Simulation summary

HSE06@PBE gives ordered Cs0.5Li0.5NbO3 [R3] a theoretical E_gap of 5.91 eV.
RPBE predicts that HfNbN2 [P-6m2] has a theoretical E_gap of 0.00 eV.
PW91 predicts that 2H delafossite CuInO2 has a theoretical E_gap of 0.39 eV.
PW91 gives Pb2ZrSnO6 [Fm-3m] a theoretical E_gap of 2.47 eV.
HSE06 gives ScYAl2O6 [Imm2] a theoretical E_gap of 5.63 eV.
LDA+U predicts that Y2HfTiO7 [Cm] has a theoretical E_gap of 4.40 eV.
PBEsol predicts that TaVO5 [P2/m] (at 5 GPa) has a theoretical E_gap of 0.57 eV.
PBEsol gives Sc2GaN3 [P-3m1] a theoretical E_gap of 0.35 eV.